Simulation summary

Task: estimate the r2SCAN result for K3NaAg8S6 (Cm).
Answer: mean distance from K to its 13 nearest neighbours 3.449 Å and mean distance from Na to its 13 nearest neighbours 3.395 Å